First-principles data

1. Nd₄S₃Br₆ (#15): r2SCAN+rVV10 mean Bader basin volume (Nd) 19.1 Å³, mean Bader basin volume (S) 27.7 Å³, mean Bader basin volume (Br) 33.4 Å³
2. K2CePuO6 (Fm-3m): DFT (r2SCAN) nearest neighbours (Pu–O) 2.06 Å, nearest neighbours (Ce–O) 2.23 Å, nearest neighbours (K–O) 3.04 Å
3. K₂U₂TiTe₆ (#12): r2SCAN+rVV10 magnetic moment 0.55 μB per atom
4. Pd9InSb2 (P4/mmm): DFT (r2SCAN) volume 16.1 Å³ per atom
5. C₅H₆O₄S₃ (#15): r2SCAN+rVV10 distance to the next valence band 0.36 eV
6. Ba₄Ti₁₁O₂₆ (#1): DFT (r2SCAN) elastic constant (C44) 44.3 GPa, elastic constant (C55) 70.4 GPa, elastic constant (C66) 69.1 GPa, elastic constant (C14) 7.7 GPa, elastic constant (C15) -0.2 GPa, elastic constant (C16) 0.1 GPa
7. ZrAuZn (#187): DFT (r2SCAN) states at Fermi level with spin-orbit coupling 0.52 per eV per atom
8. MnInO₃ (#2): r2SCAN+U shifted to the HSE06 gap onset of direct absorption at 1 per μm 3.26 eV, computed onset above band gap 0.16 eV, onset of direct absorption at 10 per μm 4.36 eV, direct absorption at 589 nm 0.00 per μm, efficiency of an ideal solar cell 0.5 μm thick by direct absorption 2.2 %
9. Ir₃Ga₇ (#229): DFT (r2SCAN) permittivity at 633 nm (ε1) 0.31, permittivity at 633 nm (ε2) 7.0
10. Mg5Ir (C2/m): DFT (r2SCAN) electrons per atom (filled shells, Ir 5d) 8.7, band centre from the Fermi level (filled shells, Ir 5d) -2.40 eV
11. MgZrIrPd (#216): DFT (r2SCAN) formation energy -0.78 eV per atom
12. C10H10S8 (P-1): r2SCAN+rVV10 shifted to the HSE06 gap computed onset above band gap 0.05 eV, onset of direct absorption at 10 per μm 3.05 eV, direct absorption at 589 nm 0.00 per μm, efficiency of an ideal solar cell 0.5 μm thick by direct absorption 8.6 %
13. ZrSe2Br2 (C2/m): r2SCAN+rVV10 electron mass within layers 0.78 m_e, electron density of states mass 1.5 m_e, effective density of conduction states at 300 K 4.4e+19 per cm³, distance to the next conduction band 0.22 eV, hole mass 2.1 m_e, hole mass within layers 3.2 m_e
14. SrCaAu₂Al₂ (#164): DFT (r2SCAN) resistivity times mean free path along worst axis 32.5 ×10⁻¹⁶ Ω m²
15. MgNiO₃ (#148): r2SCAN+U electron effective mass 5.80 electron masses
16. Rh₃Zn₂Sn (#164): DFT (r2SCAN) mean Bader charge (Rh) -0.60 e, mean Bader charge (Zn) 0.49 e, mean Bader charge (Sn) 0.81 e